First-principles data

When the (010) surface of PtPd5GeSi2 (space group Amm2) (22.3 Å film) is calculated with HSE06 (remark: doubtful: it includes the strain energy of another functional's geometry), the γ_surf is 1.5 J/m².